Task: estimate the ωB97X-D3(BJ) result for the gas-phase ligand-exchange TS for WBr5 + SiH2Cl2 → WHBr4 + SiHBrCl2 (doublet pathway).
Answer: magnitude of ν_imag 95 cm-1, length of the additional W-Si bond between the two reactants 3.22 Å, W–Si Mayer BO (additional inter-reactant bond) 0.15, sum of Hirshfeld atomic charges Σq over the fragment from reactant 1 0.04 e and integrated spin density on the atoms of reactant 1 1.00

Q: What does B3LYP-D4/C-PCM give for the earliest transition state on the aqueous HF2⁻ + NH4⁺ reaction path that cleaves the Si-N bond of the silicon nitride cluster Si(NH2)2F-NHSiH3 (3 further explicit waters, etchant at 1 mol/L, its parts already together, associative path; at this point: Si-F forms)?
A: The magnitude of the imaginary frequency ν‡ is 114 cm-1.

Q: What does B3LYP-D4/C-PCM give for the first TS of the aqueous Ti(OH)3-OTi(OH)3 + HF reaction (Ti-O bond breaking, cluster model of TiO2) (3 further explicit waters, etchant at 1 mol/L, a path on which the metal first binds the new group; at this point: Ti-F forms and H transfer)?
A: The magnitude of the imaginary frequency ν‡ is 98 cm-1.

Task: estimate the ωB97X-D3(BJ) result for the transition state of the gas-phase protolysis Ir(CH2CHCHCH2)Cp + HI → Ir(CH2CHCHCH2)I + CpH (singlet path).
Answer: magnitude of ν_imag 227 cm-1 and sum of Hirshfeld atomic charges Σq over the fragment from reactant 1 0.59 e

Q: What does ωB97X-D3(BJ) give for the transition state of the gas-phase protolysis TiCpCl3 + HCOOH → Ti(HCOO)Cl3 + CpH (singlet path)?
A: The magnitude of ν_imag is 1453 cm-1 and the sum of Hirshfeld atomic charges Σq over the fragment from reactant 1 is -0.04 e.

Q: What does ωB97X-D3(BJ) give for the gas-phase protonolysis TS for Ta(CH3)3ClI + HI → Ta(CH3)3I2 + HCl (on the singlet potential energy surface)?
A: The magnitude of ν_imag is 385 cm-1 and the sum of Hirshfeld atomic charges Σq over the fragment from reactant 1 is -0.04 e.

Task: estimate the ωB97X-D3(BJ) result for the gas-phase protonolysis TS for W(CH3)6 + HBr → W(CH3)5Br + CH4 (on the singlet potential energy surface).
Answer: magnitude of ν_imag 178 cm-1 and sum of Hirshfeld atomic charges Σq over the fragment from reactant 1 -0.05 e

Task: estimate the ωB97X-D3(BJ) result for the gas-phase ligand-exchange TS for PtHCl(CO)2 + SiH4 → PtH2(CO)2 + SiH3Cl (2-step reaction in the singlet state, step 2).
Answer: magnitude of ν_imag 204 cm-1, length of the additional Pt-Si bond between the two reactants 2.55 Å, Pt–Si Mayer BO (additional inter-reactant bond) 0.51 and sum of Hirshfeld atomic charges Σq over the fragment from reactant 1 0.06 e

Task: estimate the ωB97X-D3(BJ) result for the first-order saddle point along the gas-phase abstraction path from WOF4 + SiCl3 to WOF3 + SiCl3F (doublet pathway).
Answer: magnitude of ν_imag 766 cm-1, length of the additional W-Si bond between the two reactants 3.24 Å, W–Si Mayer BO (additional inter-reactant bond) 0.20, length of the additional W-Cl bond between the two reactants 3.01 Å, W–Cl Mayer BO (additional inter-reactant bond) 0.18 and length of the additional F-Si bond between the two reactants 2.30 Å

Task: estimate the ωB97X-D3(BJ) result for the transition state of the gas-phase protolysis MoH2Cp2 + HBr → MoHCp2Br + H2 (singlet path).
Answer: magnitude of ν_imag 604 cm-1, length of the additional Mo-H bond between the two reactants 2.42 Å, Mo–H Mayer BO (additional inter-reactant bond) 0.16 and sum of Hirshfeld atomic charges Σq over the fragment from reactant 1 0.57 e

Q: What does ωB97X-D3(BJ) give for the gas-phase protonolysis TS for TiFI3 + HI → TiI4 + HF (on the singlet potential energy surface)?
A: The magnitude of ν_imag is 812 cm-1 and the sum of Hirshfeld atomic charges Σq over the fragment from reactant 1 is -0.06 e.